Computed values

[r²SCAN] NiAs-type AlP (P63/mmc, no. 194), biaxial ε∥ = -1.5%, (11-20) plane: DOS within ~0.2 eV of EF = 0.107 states/eV per atom, ΔE vs. the undeformed cell = 5.384 meV atom⁻¹, direction-averaged in-plane stress σip (positive for tension) = -3.621 GPa
[LDA] Y4SeO2 (R-3m, no. 166): DOS within ~0.2 eV of EF = 0.530 states/eV per atom
[r2SCAN+rVV10] Sc5HfLi4 (P4/mmm, no. 123): DOS within ~0.2 eV of EF = 1.341 states/eV per atom
[M06-SX] TaPt2Cu (P4/mmm, no. 123): DOS within ~0.2 eV of EF = 0.299 states/eV per atom, mean carrier speed at the Fermi energy = 9.916 10⁵ m/s